| Compound | System | Method | Remark | Quartet-state electronic energy with respect to the doublet state [eV] |
|---|---|---|---|---|
| gaseous Ru(tBu-dad)⁻ | doublet, anion of: (1,4-di-tert-butyl-1,4-diazabutadiene)ruthenium | B2GP-PLYP-D3(BJ)//ωB97X-D3(BJ) | - | 0.35 |
| gaseous ZrClI⁻ | doublet, anion of: chloroiodozirconium | B2GP-PLYP-D3(BJ)//ωB97X-D3(BJ) | a ground state's spin is unsure | 0.24 |
| gaseous MoCl2(PMe3)2⁻ | doublet, anion of: dichlorobis(trimethylphosphine)molybdenum | PBE0-D3(BJ)//ωB97X-D3(BJ) | a ground state's spin is unsure | 0.01 |
| gaseous RuCpCl⁻ | doublet, anion of: chloro(cyclopentadienyl)ruthenium | r2SCAN-D4//ωB97X-D3(BJ) | a ground state's spin is unsure | 0.22 |
| gaseous Fe(C4H6)(CO)3⁺ | doublet, cation of: (butadiene)tricarbonyliron | B2GP-PLYP-D3(BJ)//ωB97X-D3(BJ) | - | 1.06 |
| gaseous Ru(chd)⁻ | doublet, anion of: (1,3-cyclohexadiene)ruthenium | ωB97M-V//ωB97X-D3(BJ) | - | 0.39 |
| gaseous NiS⁻ | doublet, anion of: nickel monosulfide | B2GP-PLYP-D3(BJ)//ωB97X-D3(BJ) | a ground state's spin is unsure; spin-contaminated; an electronic state is unsure | -0.09 |
| gaseous Mo(C6H6)(CO)⁻ | doublet, anion of: (benzene)(carbonyl)molybdenum | PBE0-D3(BJ)//ωB97X-D3(BJ) | - | 0.21 |
| gaseous TaMe2 | name: dimethyltantalum | r2SCAN-D4//ωB97X-D3(BJ) | - | 0.11 |
| gaseous W(CO)(PH3)⁻ | doublet, anion of: carbonyl(phosphine)tungsten | ωB97M-V//ωB97X-D3(BJ) | spin-contaminated | 0.21 |
| gaseous ZrCl2⁻ | doublet, anion of: zirconium dichloride | ωB97M-V//ωB97X-D3(BJ) | - | 0.38 |
| gaseous ZrCp(NH2)⁻ | doublet, anion of: amido(cyclopentadienyl)zirconium | PBE0-D3(BJ)//ωB97X-D3(BJ) | a ground state's spin is unsure | -0.07 |